Calculated properties

fluorinated α-Al2O3(0001), with 15.3 F per nm², reaction Al(SCH3)2* + F* → Al vacancy + AlF(SCH3)2(g) at a top Al atom (originally bonded to 3 O and 3 F), 1.37 nm² cell
functional: rev-vdW-DF2//r²SCAN+rVV10
remark: not checked against measurements; a state may be metastable
desorption energy of the etch product: 2.00 eV

model-3 Si dangling bond (back-bonds: 2 Si, 1 O) near SiO2 on Si(001), 0.7 Å into the Si from interface 2, total charge 0, reaction: Si-H + HF → Si-F + H2
functional: DFT-r2SCAN
remark: one path at one site in one model; an end point may not be fully relaxed; the path dips below its end; the products have a lower arrangement; only H's modes are counted; not checked against measurements
zero-point correction to the forward barrier (with hydrogen): -0.117 eV
zero-point correction to the forward barrier (with deuterium): -0.083 eV
zero-point correction to the reverse barrier (with hydrogen): -0.040 eV
zero-point correction to the reverse barrier (with deuterium): -0.028 eV
zero-point correction to the reaction energy (with hydrogen): -0.077 eV
zero-point correction to the reaction energy (with deuterium): -0.055 eV

a-InGaZnO (In:Ga:Zn = 1:4:1), Ga atom (neighbours O at 1.82, 1.83, 1.85 and 1.86 Å; nearest metal Ga at 3.05 Å), quenched structure 3, no defects
functional: LAK ΔSCF on r²SCAN geometries
remark: not checked against measurements; a learned potential made the glass
core-level Ga 2p binding-energy shift (relative to its element's mean in the defect-free film): -0.12 eV

MgSiO3 glass, one H2O molecule, at rest in the lowest-energy site of one cell, centered 2.45 Å from the nearest atom of the pristine glass, shortest contact H–O 1.81 Å
functional: r²SCAN+rVV10
remark: a learned potential made the glass; bonds of the glass change; for the intact gas, which may also react with the glass
harmonic wavenumber of the guest with the glass held still (7th highest mode): 330 cm-1
harmonic wavenumber of the guest with the glass held still (8th highest mode): 250 cm-1
harmonic wavenumber of the guest with the glass held still (9th highest mode): 190 cm-1

TiSi2O6 glass, reaction Si-O + H2O → Si-OH + H-O of one molecule with one Si-O bond, at one 1.61 Å bond of the attacked SiO4 unit, selected for low transition-state energy, the leaving O bound to 1 Si and 2 Ti at 111° and 138° from the bond
functional: r²SCAN+rVV10
remark: barely checked against measurements; a learned potential made the glass; other bonds change too; probably about 0.2 eV too low, to judge by coupled cluster on molecules; the search is unsure in glasses with a metal; includes the molecule's move from another atom, where it may react more easily; the attacked bond doesn't fully break
activation barrier (from the molecule's lowest state beside the bond): 0.96 eV

IrSi in Pnma, free-standing 1.66 nm thick (101) film, 24 atomic layers, both faces Ir-terminated and cut 0.21 Å above the next Si layer, 300 K, current along [10-1]
functional: PBEsol + non-self-consistent spin-orbit coupling on rescaled r²SCAN geometries
remark: not checked against measurements; functionals differ widely on its moments
ballistic conductance per width: 5.74 G₀/nm
ballistic conductance per cross-sectional area: 0.268 ×10¹⁵ S/m²
ratio to the bulk's ballistic conductance per area: 1.02
ratio to the bulk's conductivity (at the same constant relaxation time): 0.796

a-InGaZnO (In:Ga:Zn = 2:3:1), In atom (neighbours O at 2.07, 2.12, 2.20 and 2.23 Å; H at 1.78 Å; nearest metal Ga at 3.02 Å; 1.78 Å from the defect) at an O vacancy with one H 2.6 Å away (charge -1; as H on metal; the missing O was bonded to 3 In; the metals nearest to the vacant site are In at 1.5 Å, In at 2.0 Å, In at 2.3 Å, Ga at 3.1 Å and Zn at 3.2 Å)
functional: r²SCAN ΔSCF
remark: not checked against measurements; a learned potential made the glass; metals trap two of the electrons, and in HSE06 such forms are almost never as stable as charge +1; without the cell's charged background, about 0.2 eV higher per unit of positive charge
core-level In 3d binding-energy shift (relative to its element's mean in the defect-free film): -0.46 eV

Rh in Fm-3m, Cu impurity on the (111) surface, stepped (332) slab, no reconstruction, step type: B (close-packed, triangular microfacet), terrace width: 12.3 Å, coverage: 1 Cu per 8.0 Å of step, adatom site: terrace hcp
functional: DFT-PBEsol
height above the unrelaxed terrace: 1.84 Å
shortest Cu-Rh distance: 2.47 Å